Simulation summary

| Crystal | Space group | Case | Method | Remark | Result |
|---|---|---|---|---|---|
| the gas-phase reaction GaEt → Ga + Et | - | - | CCSD(T)//PBE0-D3(BJ) | not checked against measurements | bond dissociation enthalpy at 298 K 236.8 kJ/mol |
| CH3O on CH2CHCH2-precovered Mo(110) (2.7 CH2CHCH2/nm²) | - | surface cell area 1.12 nm² | r2SCAN+rVV10//rev-vdW-DF2 | the same calculation in rev-vdW-DF2 missed its lab check on clean surfaces | formation energy (against CH4(g), H2O(g) and H2(g)) -0.37 eV; change in adsorption energy from the clean surface (positive if weaker) 0.19 eV |
| hydroxylated (101) face of α-cristobalite (SiO2) bearing 4.9 Q³ silanols per nm² | - | etch step (*O)3Zr(OH) + HCl(g) → (*O)3ZrCl + H2O(g) (HCl replacing OH; Zr in place of the reacting Si atom), 1.63 nm² surface cell | HSE06-D3(BJ)//r2SCAN+rVV10 with a CCSD(T) cluster correction | r2SCAN+rVV10 missed its lab check on barriers; a higher saddle may lie on the way; the saddle covers only a later part of the step; the saddle may be that of another motion | activation barrier (from the start of the path) 0.36 eV; transition-state energy (relative to the separated reactants) -0.90 eV; overall barrier (largest rise from any state to a later one, desorption included) 0.84 eV |
| gas-phase dissociation VCl3(NMe2)⁺ → VCl2(NMe2)⁺ + Cl | - | - | ωB97M-V//ωB97X-D3(BJ) | not checked against measurements; the double hybrid and the other functionals disagree; spin-contaminated | dissociation energy at 0 K 2.78 eV |
| rutile tin dioxide | - | nearest-neighbor N_{O}–Zn_{Sn} pair, charge +3, atom: Zn with 4 O at 1.85 to 2.13 Å, part of the defect | HSE06 ΔSCF on r2SCAN geometries | such values missed their lab check, which had only other elements | core-level Zn 2p binding-energy shift (relative to Zn on Sn's site at charge -2) 2.58 eV |
| gas-phase dissociative electron attachment e⁻ + OEt → MeCHO + H⁻ | - | parent molecule: ethoxyl radical | CCSD(T)//ωB97X-D3(BJ) | not checked against measurements; a structure keeps a stray imaginary mode | thermochemical threshold energy at 0 K -0.08 eV |
| a-InGaZnO4 cooled at a rate of 270 × 10¹² K/s | - | O atom (bonded to 3 Ga; 3.15 Å from the defect) at interstitial H (charge +1; as a hydroxyl; nearest metals Zn at 2.3 Å, Zn at 2.4 Å, Ga at 2.5 Å, Ga at 2.8 Å and In at 3.2 Å) | r2SCAN | such values missed their lab check; a learned potential made the glass | quadrupole coupling C_Q of ¹⁷O 6.10 MHz; field-gradient asymmetry η 0.18 |
| dissociation of adsorbed CH2CHCCH2 into adsorbed CH2CCHCH and H on Ru(10-15) | - | - | optB88-vdW//rev-vdW-DF2 | the same calculation in rev-vdW-DF2 missed its lab check | activation barrier from the adsorbed reactant 0.39 eV |
| gas-phase reaction AlH2(NEt2) → AlH2(NHEt) + C2H4 | - | - | PBE0-D3(BJ) | - | magnitude of the transition state's imaginary frequency 1378 cm-1; C-H distance in the transition state (breaking bond) 1.631 Å; N-C distance in the transition state (breaking bond) 1.521 Å; N-H distance in the transition state (forming bond) 1.193 Å |
| the 180° domain wall on (110) in polar orthorhombic (Pca21) ZrO2 | - | a twin that exchanges a and b, by the operation (b,-a,-c) | r2SCAN+rVV10 | - | mean bond length of Zr (inside a domain) 2.160 Å; mean bond length of Zr (at the wall) 2.186 Å; mean bond length of Zr (at the moving wall's transition state) 2.232 Å |
| gaseous RuCl(OH)⁺ | - | quartet, cation of: chloro(hydroxo)ruthenium | B2GP-PLYP-D3(BJ)//ωB97X-D3(BJ) | - | electronic energy of the sextet relative to the quartet 0.31 eV |
| gaseous [LiH]2 | - | name: lithium hydride dimer | ωB97M-V//ωB97X-D3(BJ) | the ion is at best metastable | Li 2s share of the extra electron's orbital in the rearranged anion 76 %; H 1s share of the extra electron's orbital in the rearranged anion 6 %; share of the extra electron's orbital in the rearranged anion that lies outside the free atoms' occupied shells 18 %; root-mean-square radius of the extra electron's orbital in the rearranged anion 3.2 Å |
| organosilicate glass (SiCOH) with 25% of the bridging O atoms replaced by CH2 (Si32C16O48H32 supercell) | - | reaction Si-O + NH3 → Si-NH2 + H-O of one molecule with one Si-O bond, at one 1.62 Å bond picked for a low product, with the attacked Si bonded to 4 O, and the leaving O to 2 Si at an angle of 131° to the bond, in the product | r2SCAN+rVV10 | the glass is a bond-switching model | distance from the attacked Si to the leaving O 3.13 Å; distance from the attacked Si to the molecule's N 1.69 Å; distance from the molecule's N to the transferred H 4.95 Å; distance from the leaving O to the transferred H 0.97 Å |
| amorphous multicomponent oxide with In, Ga and Zn cations in a mole ratio of 2:2:1 | - | O atom (bonded to 2 Ga and 1 Zn at 1.84 to 1.92 Å), quenched, defect-free, sample ID 1 | r2SCAN | such values missed their lab check; a learned potential made the glass | quadrupole coupling C_Q of ¹⁷O 5.01 MHz; field-gradient asymmetry η 0.85 |
| amorphous multicomponent oxide with In, Ga and Zn cations in a mole ratio of 1:1:2 | - | O atom (bonded to 1 Ga and 2 Zn at 1.80 to 1.97 Å), quenched, defect-free, sample ID 1 | r2SCAN | such values missed their lab check; a learned potential made the glass | quadrupole coupling C_Q of ¹⁷O 3.31 MHz; field-gradient asymmetry η 0.48 |
| gaseous OsOF | - | name: fluorooxoosmium | ωB97M-V//ωB97X-D3(BJ) | - | Os 6s share of the extra electron's orbital in the relaxed anion 64 %; Os 5d share of the extra electron's orbital in the relaxed anion 30 %; O 2p share of the extra electron's orbital in the relaxed anion 6 %; root-mean-square radius of the extra electron's orbital in the relaxed anion 1.7 Å |
| interstitial H in amorphous In-Ga-Zn oxide (In:Ga:Zn = 3:2:1) | - | mean over 5 sites with 1 In + 1 Ga around the hydroxyl's O, Fermi level at the conduction band minimum, against ½H2 | HSE06 | a learned potential made the glass; not checked against measurements | formation energy (charge +1) -1.08 eV |
| amorphous indium gallium oxide with an atomic In:Ga ratio of 1:1 | - | In atom (with a share of the trapped electrons; neighbours O at 2.02, 2.16, 2.38 and 2.53 Å; nearest metal In at 2.94 Å; 1.75 Å from the defect) at an O vacancy (charge 0; the missing O was bonded to 4 In; nearest metals In at 1.7 Å, In at 2.1 Å, In at 2.5 Å, In at 2.6 Å and Ga at 3.8 Å) | r2SCAN | not checked against measurements; a learned potential made the glass; includes a lasting rearrangement of the glass; with the core hole its sign may differ | initial-state In 1s binding-energy shift (relative to its element's mean in the defect-free film) 0.03 eV; initial-state In 1s binding-energy shift (relative to the same atom without the defect) 0.09 eV |
| gaseous TeHMe⁻ | - | doublet, in loosely held pieces, anion of: hydrido(methyl)tellurium | ωB97X-D3(BJ) | the ion is at best metastable | zero-point energy 0.968 eV; highest harmonic wavenumber 3283 cm-1 |
| GeHBr + H⁺ + 2e⁻ channel in the electron ionization of gas-phase GeH2Br | - | - | B2GP-PLYP-D3(BJ)//ωB97X-D3(BJ) | not checked against measurements | thermochemical threshold energy at 0 K 15.45 eV |
| Hf0.5Zr0.5O2 with the monoclinic P21/c structure, Ga acceptors on 6.25% of the cation sublattice, O-site vacancies (1.56%) providing charge compensation | - | epitaxially strained to the (001) plane of the polar phase at -2% biaxial strain, in its own lowest-energy orientation, single Hf15Zr15Ga2O63 SQS | LDA | not checked against measurements | energy relative to the polar Pca21 film -28.6 meV per formula unit |
| Si(111), with one H on each top Si atom | - | etch step (*Si)3SiH + HF(g) + H2O(g) → (*Si)3SiF + H2(g) + H2O(g) (HF replacing H, with H2O as the proton's relay), 1.15 nm² cell | r2SCAN+rVV10 | not checked against measurements | co-adsorption energy of both molecules before reaction (negative if bound) -0.68 eV; reaction energy (from the separated reactants to the separated products) -1.02 eV; reaction energy (from the separated reactants to the adsorbed products, before desorption) -1.27 eV; desorption energy of both gaseous products 0.25 eV |
| bare Cu(100) | - | reaction HfCl4 → HfCl3* + Cl*, 1.01 nm² cell | r2SCAN+rVV10 | not checked against measurements | reaction energy (from the separated reactants to the adsorbed products) -1.44 eV |
| gas-phase dissociative electron attachment e⁻ + Zr(MeCp) → Zr⁻ + MeCp | - | - | ωB97M-V//ωB97X-D3(BJ) | not checked against measurements; a ground state's spin is unsure; an atom's spin-orbit lowering may be too small | thermochemical threshold energy at 0 K 3.59 eV |
| monoclinic hafnium oxide | P2_1/c, monoclinic | Mn_{Hf}, overall spin moment 4 μB when the defect charge is +1, 3 μB when it is 0 | HISS | the spin is unsure; the host also self-traps holes; such values missed their lab check | vertical photoionization energy (hole release from charge +1) 2.37 eV |
| RuSi (ruthenium monosilicide) | Pm-3m, cubic | [100] tensile deformation with full transverse and shear relaxation | r2SCAN | this method missed its lab check; in r2SCAN an instability sets in before the peak | ideal tensile strength (first peak of the true stress) 29.8 GPa; ratio of the ideal strength to the Young's modulus 0.062 |
| short-circuited W(110)/Pca2_1-Hf0.5Zr0.5O2(001)/W(110) heterostructure | - | thickness 8 cation layers, ordered alloy, bcc-W strained to the film's in-plane lattice, single domain, abrupt interfaces, cubic fluorite as the polarization reference, top interface enriched by 1/2 N per outermost cation, polarization pointing up | RPBE on r2SCAN+rVV10 geometries | not checked against measurements | out-of-plane electric field in the film (negative if it opposes the polarization) 1.3 MV/cm |
| production of OAc⁻ plus RhH(OAc) by dissociative attachment of a free electron to vapor-phase RhH(OAc)2 | - | - | ωB97M-V//ωB97X-D3(BJ) | not checked against measurements | thermochemical threshold energy at 0 K 0.89 eV |
| abstraction reaction SiH3N(CH3)2 + Cl → SiH3N(CH2)(CH3) + HCl in the gas phase | - | - | r2SCAN-D4//ωB97X-D3(BJ) | - | reaction enthalpy at 298 K -63.3 kJ/mol |
| Mn on S's site in free-standing monolayer 2H-WS2 | - | - | rev-vdW-DF2 | a lower bound, as the guest's own compounds aren't counted; not checked against measurements | formation energy when neutral (W-rich, with Mn from α-Mn) 2.51 eV; formation energy when neutral (S-rich, with Mn from α-Mn) 3.75 eV |
| amorphous Si3N4 with 4.3×10¹⁴ cm⁻² NH2 and 4.3×10¹⁴ cm⁻² NH | - | reaction NH2* + BuNH2 → C4H10N* + NH3 (BuNH2 = butylamine), surface cell area 1.16 nm², p = 10 Pa | transition-state theory on r2SCAN+rVV10 | this method missed its lab check on sticking probabilities; a higher saddle may lie on the way; its edge-sharing tetrahedra may be unusually reactive; one patch of a glass that a learned potential made; the slab has a lower form; with estimated vibrations | log10 of the net rate per site in s⁻¹, ignoring competing reactions (150 °C) -12.5; log10 of the net rate per site in s⁻¹, ignoring competing reactions (250 °C) -10.3; log10 of the net rate per site in s⁻¹, ignoring competing reactions (350 °C) -8.8; log10 of the net rate per site in s⁻¹, ignoring competing reactions (450 °C) -7.7 |
| gas-phase DEA channel AlBr3(CO) + e⁻ → AlBr3⁻ + CO | - | - | CCSD(T)//ωB97X-D3(BJ) | not checked against measurements | thermochemical threshold energy at 0 K -1.08 eV |